Calculated properties

## the transition state of the gas-phase protolysis VOCl3 + HCOOH → VO(HCOO)Cl2 + HCl, singlet path
ωB97X-D3(BJ) results
magnitude of the imaginary vibrational frequency: 122 1/cm
Hirshfeld group charge Q of the atoms originating from the first reactant: -0.01 e

## SiH$_3$Cl* → SiH$_3$* + Cl* on I-precovered, Si-terminated TaSi$_2$(10$\bar{1}$2) (6.5 I/nm²), surface cell area 1.53 nm²
r²SCAN+rVV10//rev-vdW-DF2 results
remark: the same calculation in rev-vdW-DF2 missed its lab check on clean surfaces' barriers; the surface itself rearranges; the layer rearranges into a higher form than its reference, and a lower one may exist; an adsorbed state may be short-lived; the barrier may be far too high, as the path may not begin at the reactant's lowest pose; the search may have missed a lower arrangement of the layer
activation barrier for the back reaction starting from separately adsorbed products: 0.87 eV

## aluminium nitride in P6$_3$mc, ordered alloy with yttrium at a site fraction x = 1/4 on the aluminum sublattice, wurtzite, charge-neutral Al$_3$YN$_4$ supercell, space group P3m1, Y occupying entire (0001) planes, uniaxial tension along [0001], other stress components relaxed
r2SCAN results
remark: the cell distorts with no load, and only one orientation of that was followed; a plane has slipped, so the cell is no longer wurtzite
ε$_{trans}$ along [2$\bar{1}$$\bar{1}$0] at ε$_{axial}$ = +13.8%: -1.2 %
ε$_{trans}$ along [2$\bar{1}$$\bar{1}$0] at ε$_{axial}$ = +15%: -1.2 %
ε$_{trans}$ along [2$\bar{1}$$\bar{1}$0] at ε$_{axial}$ = +16.2%: -1.0 %
ε$_{trans}$ along [2$\bar{1}$$\bar{1}$0] at ε$_{axial}$ = +17.5%: -0.9 %

## gallium mononitride, complex formed by magnesium replacing gallium and manganese replacing gallium (MgGa–MnGa), charge +1, spin 1, about Cs symmetry, nucleus: Ga with 4 N at 1.89 to 2.06 Å, 3.24 Å from the atom with the most spin, mean of 2 alike
HSE06 results
e²qQ/h for ⁶⁹Ga: 31.3 MHz
EFG asymmetry parameter η: 0.45
net spin within the atom's Voronoi cell: 0.007 electrons
s-projected spin magnetization within the atom's PAW sphere: 0.003 electrons
PAW-sphere p spin population of the atom: 0.006 electrons
integrated d spin density inside the atomic PAW sphere: -0.001 electrons